Computed values

PBE0-D3(BJ)/SMD//B3LYP-D4 with 12 explicit outer waters run on conversion of [Ag(C2H8N2)(H2O)2]⁺ plus C2H8N2 to [Ag(C2H8N2)2]⁺ plus 2 H2O in aqueous medium, ligand, in any protonation state: ethylenediamine (remark: the same calculation in ωB97M-V/SMD missed its lab check; the method's mean absolute error on like measurements is 3.3 log units; a structure keeps a stray imaginary mode) finished: log10 of the binding constant at 25 °C = 5.3
r2SCAN+rVV10 run on a free-standing (-111) film of 6 cation layers cut from monoclinic (P21/c) ZrO2, bare, doped with 2 Sc for Zr and 1 O vacancy per 44 Å² cell, dopants in the second cation layer (remark: not checked against measurements; includes a move of the O vacancy to the surface; the k-mesh can miss a band edge) finished: ionisation energy (face near the dopants) = 6.21 eV, ionisation energy (far face) = 6.84 eV, electron affinity (face near the dopants) = 2.31 eV, electron affinity (far face) = 2.94 eV, calculated band gap (counting any surface states) = 3.9 eV
r2SCAN+rVV10//rev-vdW-DF2 run on the reaction N2O* → NO* + N* on Ru(0001) precovered with 2.9 CH2CHCH2 per nm², 1.02 nm² cell (remark: the same calculation in rev-vdW-DF2 missed its lab check on clean surfaces' barriers; the clean surface's value is doubtful) finished: energy of the transition state less that on the clean surface, both relative to the gas = -0.23 eV
r2SCAN+rVV10 run on adsorbed Pd cluster of size n = 3 on Ag(111), lowest-energy isomer identified, without surface reaction (remark: this method missed its lab check) finished: binding energy per atom against isolated adatoms (positive if bound) = 0.39 eV, energy to detach one atom as an isolated adatom = 0.73 eV, binding energy per atom against free atoms (positive if bound) = 3.45 eV
RPBE at r2SCAN's lattice run on 4H-SiC in P63mc, B substituting for Si paired with P substituting for Si (B_Si–P_Si), 4H polytype, charge 0, Cs symmetry, local vibrational mode: the highest of 3 found about its light atoms, mostly of atoms other than the defect's P and B, in a phonon gap (remark: its lab check passed, but had no case like this; the defect has a further local mode, which wasn't calculated) finished: harmonic wavenumber = 717 cm-1
HSE06 ΔSCF on r2SCAN+rVV10 geometries run on bare β-Si3N4(0001), C atom (in C6H14NSi; bonded to 3 H and C; one of 2 alike) of reacted SiH3(NiPr2) (split into C6H14NSi (on N and Si), H (on Si) and 2 × H (on N)), coverage 0.67 per nm² (remark: its lab check passed, but had no case like this; the surface is metastable, as it has a lower form; other products may be lower) finished: core-level C 1s binding energy (from the vacuum level of the adsorbate-free surface, calibrated to one measured line) = 290.03 eV
HSE06 ΔSCF on r2SCAN+rVV10 geometries run on clean m-ZrO2(-111), C atom (bonded to 3 H and N; C-N 1.43 Å; one of 7 alike) of intact adsorbed Sn(NMe2)4, surface concentration Γ = 0.75 nm⁻² (remark: not checked against measurements) finished: core-level C 1s binding-energy shift (relative to C bonded to 3 H and N in gaseous Sn(NMe2)4) = -0.87 eV
LAK on r2SCAN+rVV10 geometries run on 2H-MoS2 (P63/mmc) with Zr on 4.17% of the Mo sites (7.7×10²⁰ cm⁻³), bulk layered crystal, periodic array of neutral dopants, at the undoped r2SCAN+rVV10 lattice, no spin-orbit coupling (remark: not checked against measurements; its carriers just fill a band of the ordered array, and might be free in a random alloy) finished: shift on doping of the lowest level into which the conduction band edge splits = -0.030 eV, spectral weight of the lowest level into which the conduction band edge splits = 24 %, shift on doping of the second-lowest level into which the conduction band edge splits = 0.031 eV, spectral weight of the second-lowest level into which the conduction band edge splits = 34 %, shift on doping of the third-lowest level into which the conduction band edge splits = 0.088 eV, spectral weight of the third-lowest level into which the conduction band edge splits = 36 %